First-principles data

Compound, Space group, Case, Method, Result
BaLaAl2Ge2, P-3m1, "(11-20)-oriented surface, 8.6 Å thick film", r²SCAN, density of states N(E) averaged over approximately EF ± 0.2 eV 0.430 states/eV per atom
BaSrF2, R-3m, -, GGA-PBEsol, density of states N(E) averaged over approximately EF ± 0.2 eV 0.311 states/eV per atom; average Fermi velocity 2.659 10⁵ m/s; shear modulus (VRH average) 16.14 GPa; Young's modulus (Voigt–Reuss–Hill average) 42.34 GPa; C11 60.75 GPa; C12 27.92 GPa